Simulation summary

According to PBE0, LiAlF4 in F-43m has a theoretical direct band gap of 10.03 eV and a mass per unit volume of 1.35 g/cm³.
According to HSE06, HgZn4Te5 in No. 44 has a theoretical direct band gap of 1.64 eV.
At the HSE06 level, NaGe2H2(OH) in R-3m shows a theoretical direct band gap of 1.94 eV.
According to HSE06, SiB3N3H4 in No. 14 has a theoretical direct band gap of 5.73 eV.